{"formula": "Bi2Te2O7", "sg": "C2/m", "xc": "DFT-r2SCAN", "depth of the electron polaron state below the conduction band minimum [eV]": 1.95, "E_ST (electron) [eV]": 0.47}
{"formula": "Pd5Ba", "sg": "P6/mmm", "xc": "DFT-r2SCAN", "mean atomic volume [A^3/atom]": 19.4}
{"formula": "Mg4TeSe3", "sg": "R3m", "xc": "DD-RSH-CAM", "calculated fundamental gap at the DD-RSH-CAM level [eV]": 3.22}
{"formula": "chalcopyrite LiInSe2", "sg": "I-42d", "xc": "G0W0@r2SCAN (with r2SCAN's spin-orbit coupling added)", "lowest direct bandgap relative to the fundamental bandgap (one-shot GW with spin-orbit interaction) [eV]": 0.00}